Simulation summary

Calculations on Ba3MgP2O (P4/mmm) with DFT-PBE yield a theoretical band gap of 0.52 eV.